HISS gives a neutral Co vacancy in CoCu6Al (P4/mmm) (32-atom cell) a density of states within about 0.4 eV of the Fermi level of 0.234 states/eV per atom, a spin polarisation near the Fermi level of -0.13 % and a largest spin moment on one atom of 1.981 μB.
optPBE-vdW predicts that Ta3FeS6 (tantalum iron sulfide) (No. 182) has a density of states within about 0.4 eV of the Fermi level of 0.346 states/eV per atom, a spin polarisation near the Fermi level of 0.61 % and a largest spin moment on one atom of 0.421 μB.
r2SCAN+rVV10 gives neutral Ca_{Ba} in intermetallic BaCaCuAl (No. 160) (supercell size: 28 atoms) a density of states within about 0.4 eV of the Fermi level of 0.843 states/eV per atom.
r2SCAN+D3(BJ)-ATM gives Ga5AlN2As4 (Cm) a density of states within about 0.4 eV of the Fermi level of 0.022 states/eV per atom.
GGA-PBEsol gives Pd_{Mo} in AlB2-type MoB2 (4.17% Pd doping) a density of states within about 0.4 eV of the Fermi level of 0.435 states/eV per atom.
WC gives Cs2ZnF5 (P4/mmm) (remark: doubtful: the average over energy may be far from the value at the Fermi level itself, and can even change the other way) a density of states within about 0.4 eV of the Fermi level of 0.598 states/eV per atom.
HSE predicts that neutral H_{i} in Zr3B4 (zirconium boride) (No. 71) (supercell size: 35 atoms) has a density of states within about 0.4 eV of the Fermi level of 0.277 states/eV per atom.
BEEF-vdW gives neutral V_{Au} in intermetallic Sc3Au2CuZn3 (No. 157) (supercell size: 27 atoms) a density of states within about 0.4 eV of the Fermi level of 0.706 states/eV per atom.
SCAN predicts that I substituting for Se in ZrGaSe (P4/nmm) (1 in 8) has a density of states within about 0.4 eV of the Fermi level of 0.425 states/eV per atom.
r²SCAN predicts that Co_{Mn} in intermetallic MnNi3 (No. 194) (1 out of 6) has a density of states within about 0.4 eV of the Fermi level of 0.681 states/eV per atom, a spin polarisation near the Fermi level of -49.52 %, a net spin moment of the cell of 32.63 μB and a largest spin moment on one atom of 3.647 μB.
HSE gives Y8As3Te4Se (No. 166) a density of states within about 0.4 eV of the Fermi level of 0.334 states/eV per atom.
GGA-PBEsol predicts that neutral N_{i} in intermetallic La2Ag3Cu2 (No. 12) (supercell size: 28 atoms) has a density of states within about 0.4 eV of the Fermi level of 0.551 states/eV per atom.
GGA-PBEsol gives NbMo3Ir6Co6 (Imm2) a density of states within about 0.4 eV of the Fermi level of 0.795 states/eV per atom, a spin polarisation near the Fermi level of 3.17 %, a largest spin moment on one atom of 0.538 μB and an energy of mixing from Mo2Ir3Co3 and Nb2Ir3Co3 in the P-6m2 structure of -0.767 meV/atom.
r2SCAN-L predicts that MgSn4Se5 (magnesium tin selenide) (No. 12) has a density of states within about 0.4 eV of the Fermi level of 0.056 states/eV per atom.
HSE12 gives neutral V_{Pt} in PtPd3Sb (platinum palladium antimonide) (No. 12) (supercell size: 30 atoms) a density of states within about 0.4 eV of the Fermi level of 0.368 states/eV per atom.
optB88-vdW predicts that Nb_{La} in La2Cu2O5 (lanthanum copper oxide) (No. 55) (1 out of 8) has a density of states within about 0.4 eV of the Fermi level of 0.223 states/eV per atom.
HSE gives Al27Cu2Ni16 (Cm) (middle pair) a density of states within about 0.4 eV of the Fermi level of 0.201 states/eV per atom.
HSE06+D3(BJ) gives Sb_{Ta} in 2H-TaSe2 (No. 194) (1 out of 8) (remark: doubtful: the cells may differ in a second way, such as a distortion that only some of them made, so their differences needn't come from the stated change) a density of states within about 0.4 eV of the Fermi level of 0.380 states/eV per atom.
GGA-PBEsol predicts that Sb_{Si} (next to 2 Ag and 1 Si) in Y3Ag2Si4 (yttrium silver silicide) (No. 12) (1 out of 12) has a density of states within about 0.4 eV of the Fermi level of 0.368 states/eV per atom.
r2SCAN+D3(BJ) predicts that a neutral W-on-Mo antisite (next to 8 W) in W2Mo5 (I4/mmm) (35-atom cell) has a density of states within about 0.4 eV of the Fermi level of 0.535 states/eV per atom.
GGA-PBEsol gives intermetallic VAu3 (No. 221) (remark: doubtful) a density of states within about 0.4 eV of the Fermi level of 1.007 states/eV per atom.
r²SCAN gives intermetallic HfTi5In6 (No. 71) a density of states within about 0.4 eV of the Fermi level of 0.734 states/eV per atom.
rev-vdW-DF2 gives a neutral Ta vacancy (site 3 of 3) in Ta3MoAs3P (Cm) (24-atom cell) a density of states within about 0.4 eV of the Fermi level of 0.368 states/eV per atom.
GGA-PBEsol gives neutral V_{Ir} (next to 6 Al and 5 Cu) in intermetallic Ir2Cu3Al3 (No. 156) (supercell size: 32 atoms) a density of states within about 0.4 eV of the Fermi level of 0.366 states/eV per atom.